Simulation summary

According to r²SCAN+rVV10, the reaction O-[C4H12NSi]* + MoO2Cl2 → O-MoOCl2(O[C4H12NSi])* at a full inhibitor layer of bis(dimethylamino)dimethylsilane (bound by SiMe2(NMe2)2 + H* → SiC4H12N* + C2H7N; 1.8 per nm²), less one molecule per cell, on a-Al₂O₃ with a surface OH coverage of 7.2 per nm² (lateral cell area: 1.11 nm²) (remark: not checked against measurements; an unconfirmed saddle; one patch of a glass that a learned potential made; other bonds change too; the slab has a lower form) has a transition-state level, with the zero of energy at the separated reactants of -0.29 eV and an activation barrier from the adsorbed state of 1.16 eV.